Compound	Space group	System	Theory	Result
Al3Nb2Ti3	P6_3/mcm	biaxially strained by +1.5% in the (10-10) plane	PET-MAD-S 1.6 (machine-learned potential)	energy relative to the unstrained cell 4.672 meV/atom; mean in-plane stress, positive in tension 2.803 GPa
alpha-SnCN2H5I3	Amm2	+3% [010] uniaxial strain, lateral dimensions fixed	SevenNet-l3i5 (machine-learned potential)	energy relative to the unstrained cell 0.704 meV/atom; uniaxial stress, positive in tension 0.333 GPa
ReO3-type AlF3	-	uniaxial strain ε = -1.5% along [001]	PET-OMat-S (machine-learned potential)	energy relative to the unstrained cell 2.559 meV/atom; uniaxial stress, positive in tension -4.763 GPa
ordered Ta1.5Nb1.5Br8	Cm	biaxially strained by +0.5% in the (001) plane	PBE+D3(BJ)	energy relative to the unstrained cell 0.420 meV/atom; mean in-plane stress, positive in tension 0.620 GPa